Compound  Case  Functional  Remark  Result
amorphous form of InGaZnO4  O atom (bonded to 1 In, 1 Ga and 1 Zn; 3.60 Å from the defect) at an O vacancy (charge +2; the missing O was bonded to 1 In, 1 Ga and 1 Zn; nearest metals Ga at 2.1 Å, Zn at 2.1 Å, In at 2.5 Å, Ga at 3.0 Å and Zn at 3.4 Å)  HSE06 on r²SCAN geometries  such values missed their lab check; a learned potential made the glass  C_Q(¹⁷O) 5.75 MHz
amorphous Al2O3 network  reaction Al-O + H2O → Al-OH + H-O of one molecule with one Al-O bond, at one 1.79 Å bond picked as typical, with the attacked Al bonded to 4 O, and the leaving O to 3 Al at angles of 125° and 134° to the bond  transition-state theory on r²SCAN+rVV10  not checked against measurements; a learned potential made the glass; other bonds change too; may be several orders of magnitude too high; the search is unsure in glasses with a metal; includes the molecule's move from another atom, where it may react more easily; the attacked bond doesn't fully break; no tunnelling or back reaction  log₁₀ k (k in s⁻¹, from the reactant complex, 25 °C) -22.0
amorphous In-Ga oxide (In:Ga = 1:1)  O atom (of a hydroxyl; neighbours Ga at 1.85 Å (which has 4 O), In at 2.14 Å (3 O); H at 0.992 Å; 0.99 Å from the defect) at interstitial H (charge -1; as a hydroxyl; nearest metals Ga at 2.3 Å, In at 2.5 Å, In at 2.8 Å, In at 3.1 Å and In at 3.4 Å)  HSE06 on r²SCAN geometries  such values missed their lab check; a learned potential made the glass; metals trap two of the electrons, and in HSE06 such forms are almost never as stable as charge +1; includes a lasting rearrangement of the glass  C_Q(¹⁷O) 7.09 MHz; η (EFG) 0.54
a-InGaZnO (In:Ga:Zn = 2:1:1)  O atom (neighbours In at 2.06 Å (which has 5 O), In at 2.13 Å (4 O), In at 2.25 Å (6 O), In at 2.38 Å (5 O); 2.56 Å from the defect) at interstitial H (charge -1; as H on metal; nearest metals In at 1.9 Å, In at 2.0 Å, Ga at 3.2 Å, Ga at 3.3 Å and In at 3.3 Å)  r²SCAN  such values missed their lab check; a learned potential made the glass; usually not the lowest form at this charge  C_Q(¹⁷O) 1.53 MHz; η (EFG) 0.26
gaseous SiHFBrI⁻  doublet, anion of: bromofluoroiodosilane  ωB97X-D3(BJ)  -  q_Hirshfeld(Si) 0.13 e; q_Hirshfeld(H) -0.11 e; q_Hirshfeld(F) -0.25 e; q_Hirshfeld(Br) -0.36 e; q_Hirshfeld(I) -0.42 e; Hirshfeld N_α − N_β for the Si atom 0.51
one In atom on free-standing monolayer 1T-HfS2 with two S vacancies, one in each face and as close as they can be  -  rev-vdW-DF2 on r²SCAN+rVV10 geometries  the same calculation in r2SCAN+rVV10 missed its lab check  adsorption energy at the most stable site, relative to the isolated atom (positive = bound) 2.36 eV; E_TS (through-sheet penetration, free atom = 0) -0.61 eV; energy relative to an adatom on the pristine sheet at its deepest site -0.08 eV; transition-state energy for passing through the sheet, relative to an adatom on the pristine sheet 1.67 eV
SnO2:Mo (P42/mnm, 4.17% of the Sn sublattice, [Mo] = 1.1×10²¹ cm⁻³)  periodic array of neutral dopants, at the undoped r2SCAN lattice, no spin-orbit coupling  r²SCAN  the same calculation in HSE06 missed its lab check; dopant states pin the Fermi level, so the carrier count is an estimate  calculated E_g(doped) − E_g(undoped), taken between host-like band edges 0.149 eV
freestanding HfO2 membrane with (111) faces and 2 cation layers, derived from the monoclinic P21/c polymorph  with 4 × (O replaced by 2 F) on each face per 49 Å² cell  r²SCAN+rVV10  not checked against measurements; it may have no barrier to the lower form; only metastable; the k-mesh can miss a band edge  ionization energy averaged over both surfaces 10.35 eV; E_vac − E_CBM averaged over both faces 4.88 eV; calculated band gap (counting any surface states) 5.47 eV
one Ne atom on defective freestanding ML 1H-MoS2 (single S vacancy in the top plane)  at the transition state for passing through  rev-vdW-DF2 on r²SCAN+rVV10 geometries  -  M_tot (spin) 0.00 μB
gas-phase ion-pair formation e⁻ + HfCl4(NMe3) → HfCl3(NMe3)⁺ + Cl⁻ + e⁻  -  B2GP-PLYP-D3(BJ)//ωB97X-D3(BJ)  not checked against measurements  minimum energy thermochemically required for the reaction at 0 K 6.93 eV
organosilicate glass (SiCOH) with one methyl group to three Si (modelled as Si30C10O55H30)  one HF molecule, at one cell's bottleneck, centred 1.83 Å from the nearest atom of the undisturbed glass, closest contact F to H 2.10 Å  r²SCAN+rVV10  the glass is a bond-switching model; the gas only turns or shifts at the saddle; a lower path may be missing  hop length 0.7 Å; largest net host-atom displacement for the hop across the barrier 0.3 Å; migration energy E_m for that individual jump from its shallower side, computed with coarser settings 0.06 eV; single-hop migration barrier from the deeper site (coarser settings) 0.06 eV
reaction 3 [AlH(CH3)2]2(g) + 1/2 [ScI3]2(g) → Al3Sc(s) + 3 AlI(g) + 3 H2(g) + 12 CH3(g)  -  ωB97M-V with measured sublimation enthalpies and rev-vdW-DF2's formation energy of the solid  this method missed its lab check  enthalpy change of the reaction at 298 K 27.24 eV